Computed values

## amorphous SiO2 surface with an OH density of 4.1 nm⁻², reaction O-SiH2I* + H2O → O-SiH2(OH)* + HI (co-reactant's ligand exchange; following O-H* + SiH2I2 → O-SiH2I* + HI; the grafted Si is bonded to one O of the surface), 1.45 nm² simulation cell
ωB97M-V//r²SCAN+rVV10 results
remark: r2SCAN+rVV10 missed its lab check on barriers; one patch of a glass that a learned potential made
barrier height referenced to the adsorbed state: 0.71 eV
transition-state energy relative to the separated reactants: 0.22 eV
reverse barrier height with respect to the products in their adsorbed state: 0.88 eV

## Si(100)-(2×1) with two H per dimer, one on each dimer atom, reaction PCl3 → PCl2* + Cl*, 1.18 nm² periodic slab model
rev-vdW-DF2//r²SCAN+rVV10 results
remark: r2SCAN+rVV10 missed its lab check on barriers
surface reaction barrier starting from the adsorbed state: 1.47 eV
transition-state energy relative to the separated reactants: 1.15 eV